DFT results

Within DFT-PBEsol, Pt4Mn3Fe in I4/mmm (on the lattice of Ni4Mn3Fe) is found to have a bulk modulus of 488 GPa.